Simulation summary

At the PBEsol+D3(BJ)+U level, HgZnSeTe (Pmm2) shows a bulk modulus of 56 GPa.

At the PET-OMat-S (machine-learned potential) level, GaIn$_4$P$_2$As$_3$ (R3m) shows a bulk modulus of 54 GPa.